First-principles data

Compound  Space group  System  Method  Formation energy [eV]
Ta₂Nb₄Si₅ (tantalum niobium silicide)  C2/c, no. 15  neutral silicon vacancy (V_Si) (next to 5 Nb, 3 Si and 2 Ta), vs. pure elements, 44 atoms/cell  PBEsol  2.55